Bi3Te2Se in P3m1, neutral Bi_Se defect (3-fold site), 36 atoms/cell by PBE+D3(BJ) → theoretical E_gap (HOMO-LUMO) 0.000 eV